{"formula": "Fe4O5", "sg": "Cmcm", "xc": "PBE0", "density [g/cm³]": 5.67, "energy above competing phases [meV/atom]": 88}
{"formula": "AuBaO2", "sg": "C2/m", "xc": "DFT (r2SCAN)", "bulk modulus [GPa]": 82}
{"formula": "CoCu2O5Si", "sg": "C2/m", "xc": "r2SCAN+U", "volume [Å³ per atom]": 11.4}
{"formula": "Al2BaS6Si", "sg": "P1", "xc": "G0W0 with the Bethe-Salpeter equation (from r2SCAN)", "remark": "estimated for the indirect exciton, with the direct one at 4.47 eV", "calculated optical gap by G0W0 and the Bethe-Salpeter equation [eV]": 4.36}